DFT results

r²SCAN run on (11-20)-oriented ordered InP0.5As0.5 surface (space group R3m, rhombohedral), 8.5 Å thick film finished: ionization energy = 5.3 eV
PBE run on zinc-blende AlP (space group F-43m) (remark: doubtful: it includes the strain energy of another functional's geometry) finished: energy of formation = -0.6 eV/atom; vs measured: formation enthalpy -39.8 kcal/mol, or -0.863 eV/atom (298 K)
PBEsol run on GeTe, two-dimensional (2D) nanosheet finished: electron affinity = 3.5 eV
PBE run on Zr3Si2 (space group P4/mbm, tetragonal) finished: density of states within about 0.2 eV of the Fermi level = 0.768 states/eV per atom
PBEsol+D3(BJ) run on layered hexagonal AlN (space group P63/mmc), (10-10) surface, 11.4 Å film finished: ionization energy = 4.7 eV; vs measured: AlN (P63mc): ionisation energy 9.5 eV (air-exposed epitaxial film, unchanged after sputter and anneal, synchrotron ARUPS)
r²SCAN run on VCrBr6, sheet finished: work function = 6.2 eV
r²SCAN run on Cr (space group Im-3m), (001) surface, 9.8 Å film (remark: doubtful) finished: density of states within about 0.2 eV of the Fermi level = 0.325 states/eV per atom, spin polarisation near the Fermi level = 30.66 %, largest spin moment on one atom = 3.027 μB
PBEsol0 run on delafossite LaCuO2 (space group R-3m) finished: computed widest gap near the Fermi level = 4.643 eV, computed gap between filled and empty levels = 4.643 eV
PBEsol run on (100)-oriented Ga2AlP2As surface (space group I-4m2, tetragonal), 5.9 Å thick film finished: surface energy = 0.9 J/m2
PBE+D3(BJ) run on (11-20)-oriented Al3AsSb2 surface (space group P3m1, trigonal), 10.6 Å thick film (remark: doubtful: it includes the strain energy of another functional's geometry) finished: surface energy = 0.8 J/m2
r²SCAN run on Sr2ZrRuO6 (space group I4/m), neutral O vacancy (6-fold site), 30-atom cell finished: density of states within about 0.4 eV of the Fermi level = 0.242 states/eV per atom, spin polarisation near the Fermi level = -98.49 %, net spin moment of the cell = 6 μB, largest spin moment on one atom = 2.068 μB
PBE0@PBE run on ordered CdTe0.25S0.75 (space group P-43m, cubic) finished: computed band gap = 2.2 eV
PBE run on (010)-oriented Ta2O5 surface (space group Pmmn, orthorhombic), 19.7 Å thick film finished: electron affinity = 4.5 eV; vs measured: Ta2O5 (phase not stated): electron affinity 3.2 eV
LDA run on Ag2Sb2TeSe3 (space group I4/mmm, tetragonal) (remark: doubtful: it includes the strain energy of another functional's geometry) finished: energy of mixing from AgSbTe2 and AgSbSe2 in the P4/mmm structure = -2.146 meV/atom
PBEsol run on (001)-oriented Nb2VCN2 surface (space group I4/mmm, tetragonal), 6.7 Å thick film finished: work function = 3.2 eV
r²SCAN run on CuAu-ordered GaSb0.5As0.5 (space group P-4m2, tetragonal), zinc at the gallium position, 1 out of 16 (remark: doubtful) finished: substitution energy = 0.4 eV